compound  space group  system  functional  cleavage energy [J/m²]
HfPt3S3Se5  Pm  2D slab, 1L  r2SCAN+D3(BJ)  0.38